First-principles data

We ran r2SCAN ΔSCF on r2SCAN+rVV10 geometries on a surface Si atom (bonded to 4 O, and to O of the adsorbate; 1.5 Å below the adsorbate-free surface's top heavy atom) beside intact adsorbed SiMe3(OMe) on dehydrated amorphous SiO2 with strained, exposed Si sites and 1.4 free OH/nm² (0.69 nm⁻² coverage) (remark: its lab check passed, but had no case like this; one small patch, and a learned potential made the glass; the surface is metastable, as it has a lower form) and found that its core-level Si 2p3/2 binding energy (from the vacuum level of the adsorbate-free surface, calibrated to one measured line) is 109.44 eV, its core-level Si 2p3/2 binding-energy shift (relative to the substrate's own line) is 0.63 eV, its initial-state part of the Si 2p3/2 shift (relative to the substrate's own line) is 0.88 eV and its final-state (screening) part of the Si 2p3/2 shift (relative to the substrate's own line) is -0.25 eV.

When a surface Si atom (bonded to Cl and 2 Si, and to C of the adsorbate; 1.8 Å below the adsorbate-free surface's top heavy atom) beside reacted butanal (inserted into a surface Si-Si bond) on Si(100)-(2×1), with one Cl on each dimer atom (coverage 0.85 per nm²) is calculated with HSE06 ΔSCF on r2SCAN+rVV10 geometries (remark: other products may be lower), the core-level Si 2p3/2 binding energy (from the vacuum level of the adsorbate-free surface, calibrated to one measured line) is 105.90 eV and the core-level Si 2p3/2 binding-energy shift (relative to the substrate's own line) is 0.82 eV.